Computed values

According to r2SCAN, Ta2Co2In intermetallic in P4/mbm, tetragonal has a Ta 5d partial density of states at the Fermi level per eV per Ta atom of 0.35, a Co 3d partial density of states at the Fermi level per eV per Co atom of 0.23, an In 5s partial density of states at the Fermi level per eV per In atom of 0.007 and an In 5p partial density of states at the Fermi level per eV per In atom of 0.11.

At the r2SCAN level, cobalt rhodium phosphide (CoRhP) in Pnma, orthorhombic shows a minimum cobalt–phosphorus bond distance d_min of 2.19 Å and a minimum rhodium–phosphorus bond distance d_min of 2.33 Å.

At the r2SCAN level, SrAgIn2 intermetallic in R3m, rhombohedral shows a CIELAB lightness of 76, a CIE 1976 a* coordinate of 3, a CIELAB yellow-blue coordinate b* of 1 and a C* (CIELAB color) of 3.

According to r2SCAN, Ta3VRu2 intermetallic in P4/mmm, tetragonal has a minimum tantalum–vanadium bond distance d_min of 2.69 Å and a minimum tantalum–ruthenium bond distance d_min of 2.71 Å.